Simulation summary

binary-encounter-Bethe (BEB) theory on Hartree-Fock orbitals with an ωB97M-V threshold gives gaseous SbMe2(OiPr) (name: isopropoxodimethylantimony) (remark: not checked against measurements) a 70 eV total electron ionisation (EI) cross-section of 19.5 Å², a 100 eV total electron ionisation (EI) cross-section of 18.9 Å², a 200 eV total electron ionisation (EI) cross-section of 14.9 Å², a 500 eV total electron ionisation (EI) cross-section of 8.70 Å² and a 1000 eV total electron ionisation (EI) cross-section of 5.25 Å².
binary-encounter-Bethe (BEB) theory on G0W0 levels//ωB97X-D3(BJ) predicts that gaseous SiMe(CF3) (name: methyl(trifluoromethyl)silicon) (remark: not checked against measurements) has a 70 eV total electron ionisation (EI) cross-section of 11.0 Å², a 100 eV total electron ionisation (EI) cross-section of 11.1 Å², a 200 eV total electron ionisation (EI) cross-section of 9.45 Å², a 500 eV total electron ionisation (EI) cross-section of 5.89 Å² and a 1000 eV total electron ionisation (EI) cross-section of 3.66 Å².
binary-encounter-Bethe (BEB) theory on G0W0 levels//ωB97X-D3(BJ) predicts that gaseous GaMe2(NC4H8) (name: dimethyl(pyrrolidino)gallium) (remark: not checked against measurements) has a 70 eV total electron ionisation (EI) cross-section of 23.4 Å², a 100 eV total electron ionisation (EI) cross-section of 22.7 Å², a 200 eV total electron ionisation (EI) cross-section of 18.2 Å², a 500 eV total electron ionisation (EI) cross-section of 10.9 Å² and a 1000 eV total electron ionisation (EI) cross-section of 6.68 Å².
binary-encounter-Bethe (BEB) theory on G0W0 levels//ωB97X-D3(BJ) gives gaseous MoO2(acac)2 (name: bis(acetylacetonato)dioxomolybdenum) (remark: not checked against measurements) a 70 eV total electron ionisation (EI) cross-section of 38.7 Å², a 100 eV total electron ionisation (EI) cross-section of 38.6 Å², a 200 eV total electron ionisation (EI) cross-section of 31.8 Å², a 500 eV total electron ionisation (EI) cross-section of 19.2 Å² and a 1000 eV total electron ionisation (EI) cross-section of 11.8 Å².